Simulation summary

SrCa₄CdSe₆ (space group C2/m) by GGA-PBEsol (remark: doubtful: the cell and its end members may not have kept one structure) -> energy of mixing from SrCa5Se6 and SrCd5Se6 in the C2/m structure 18.32 meV/atom